r2SCAN gives Mg$_3$N$_2$ (space group R3m) a density of 2.67 g/cm³ and a cohesive energy of 3.76 eV/atom. Measurements on Mg3N2 (Ia-3) find a density of 2.712 g/cm³ (298 K) and a cohesive energy of 439.58 kcal/mol, or 3.8124 eV per atom (0 K).

r2SCAN+rVV10 gives Fe$_4$SiTa$_2$Zn (space group P4/mmm) a density of 11.59 g/cm³, an energy above competing phases of 133 meV/atom and a cohesive energy of 5.52 eV/atom.